DFT results

diamond cubic Si [Fd-3m], In migration by the vacancy mechanism, path: the lowest for long-range travel, on Si's site, paired with a vacancy of Si, charge 0 by PBEsol (remark: the same calculation in r2SCAN missed its lab check) → activation volume for migration (positive when the barrier increases with pressure) -1.1 Å³, strain derivative of the migration barrier for biaxial strain in the (001) plane (tensile positive), minimum over orientations -11 meV/%, dE_m/dε for in-plane biaxial strain, (001) plane (ε > 0 in tension, max. over orientations) 32 meV/%, lower limit over orientations of the slope of hopping barrier versus tensile strain, uniaxial loading along [110] -66 meV/%, largest (most positive) strain coefficient of the migration energy among orientations, under uniaxial tension along [110] 66 meV/%
a-InGaZnO4 (cooling rate 270 K/ps), Zn atom (bonded to 4 O; 3.11 Å from the defect) at interstitial H (charge -1; as H on metal; nearest metals Ga at 1.6 Å, Zn at 3.0 Å, In at 3.0 Å, Zn at 3.1 Å and Ga at 3.2 Å) by LAK on r²SCAN geometries (remark: such values missed their lab check; a learned potential made the glass; usually not the lowest form at this charge; includes a lasting rearrangement of the glass) → ⁶⁷Zn quadrupole coupling C_Q (eQV_zz/h) 33.6 MHz
aqueous cleavage of the Si-O bond of Si(OCH3)2(CH=CH2)-OCH3 by acid hydrolysis with H3O⁺, 3 further explicit waters, etchant at 1 mol/L, associative path by PBE0-D3(BJ)/SMD//B3LYP-D4 (remark: this method missed its lab check; probably too high, as the hydronium must stay beside the bond) → ΔG of the reactant complex vs. separated reactants (25 °C) 14.9 kJ/mol, G_rel of the Si–O bond-forming, H-transfer transition state TS1 (25 °C, zero at separated reactants) 82.8 kJ/mol, ΔG of the adduct intermediate with respect to the separate reactants at 25 °C 69.2 kJ/mol, Gibbs free energy ΔG at 25 °C of the second transition state, in which the Si–O bond breaks and H is transferred, referenced to infinitely separated reactants 69.5 kJ/mol, G_rel of the product complex (25 °C, reference: infinitely separated reactants) 11.5 kJ/mol
H loss from H2O* to give OH* and H* on the Si-terminated (10-11) facet of hexagonal-phase MoSi2 by r²SCAN+rVV10//rev-vdW-DF2 (remark: not checked against measurements) → surface reaction energy ΔE, each adsorbate in its own cell -1.37 eV
La-substituted wurtzite AlN (16.7% cation-site substitution), (0001) film at -3% biaxial strain, one quasi-random Al40La8N48 cell by LDA (remark: not checked against measurements) → static dielectric tensor component ε11 = ε22 at constant strain (3 ∥ c) 11.58, clamped static relative permittivity along the c axis 13.67
Si32P4O74 model of phosphosilicate glass with one phosphorus atom per eight silicon atoms, reaction P-O + NH3 → P-NH2 + H-O of one molecule with one P-O bond, at the bond with the lowest transition state found by r²SCAN on r²SCAN+rVV10 geometries (remark: barely checked against measurements; the glass is a bond-switching model; probably about 0.2 eV too low, to judge by coupled cluster on molecules; a higher saddle may lie on the way) → ETS − E(lowest state of the molecule beside the bond) 1.41 eV
the reaction CN* → C* + N* on Al/Ir-terminated IrAl(110) by harmonic transition-state theory on RPBE//rev-vdW-DF2 → log10 k_fwd (s⁻¹) at 200 °C -15.5, log10 k_fwd (s⁻¹) at 300 °C -10.6, log10 k_fwd (s⁻¹) at 400 °C -7.2, 300 °C reverse rate constant per site at unit coverages, log10(k/s⁻¹) 4.1
indium arsenide [F-43m, cubic], 90° Shockley partial dislocation, Burgers vector 1/6⟨112⟩, line along ⟨110⟩, glide plane (111), core structure: glide set, with the double-period reconstruction, dipole array with cores 21 Å apart by LAK on r²SCAN geometries (remark: the same calculation in HSE06 missed its lab check; a filled level lies in the conduction band, which a lone core would probably empty) → highest occupied electronic state of the two cores, referenced to the bulk valence band edge (bulk Eg = 0.26 eV) 0.30 eV, lowest unoccupied state above the bulk valence band maximum, over both dislocation cores, for a bulk band gap of 0.26 eV 0.50 eV
splitting of Rh(CH2CHCH2)(CH2CHCH)* into co-products Rh(CH2CHCH2)* and CH2CHCH* on the (111) face of rhodium by optB88-vdW//rev-vdW-DF2 (remark: this method puts whole depositions too far uphill) → surface reaction energy ΔE, each adsorbate in its own cell 0.40 eV
a-InZnO (In:Zn = 1:1), In atom (bonded to 5 O; 2.51 Å from the defect) at interstitial H (charge -1; as H on metal; nearest metals In at 1.8 Å, Zn at 1.9 Å, In at 2.5 Å, In at 2.8 Å and Zn at 2.8 Å) by r2SCAN (remark: such values missed their lab check, which had only other elements; a learned potential made the glass; usually not the lowest form at this charge) → C_Q (e²qQ/h) of ¹¹⁵In 118 MHz, EFG tensor asymmetry 0.23
amorphous InGaZnO_x (In/Ga/Zn molar ratio 5/1/6), Zn atom (bonded to 4 O; 3.50 Å from the defect) at an O vacancy (charge 0; the missing O was bonded to 1 In, 1 Ga and 2 Zn; nearest metals Ga at 1.7 Å, In at 1.8 Å, Zn at 1.9 Å, Zn at 2.8 Å and Zn at 2.9 Å) by r2SCAN (remark: such values missed their lab check; a learned potential made the glass) → ⁶⁷Zn quadrupole coupling C_Q (eQV_zz/h) 9.4 MHz, EFG tensor asymmetry 0.21
Sb_2O≡Ga• centre near the interface of Al2O3 on Ga-terminated GaSb(001), 0.2 Å into the GaSb from interface 1, the upper cation-terminated (001) face of GaSb against Al2O3, total charge 0, reaction: Ga• + H2 → Ga-H + H by HISS (remark: one path at one site in one model; the released atom ends up bonded, not free; the products have a lower arrangement; not checked against measurements) → reverse activation energy 1.21 eV, energy change of the reaction (products minus reactants) 0.29 eV